{"formula": "[Sr(C2HO4)(H2O)6]+ (solvent: water)", "case": "dodecahedral, singlet, ligand bound by 2 carboxyl O, protonated at carboxyl O; ligand, in any protonation state: oxalate", "xc": "ωB97M-V/SMD//B3LYP-D4 with no outer waters", "Wiberg bond order, Sr–carboxyl O (minimum)": 0.04, "highest WBI among the bonds from Sr to the ligand's carboxyl O atoms": 0.06, "Wiberg bond order between Sr and coordinated water": 0.05}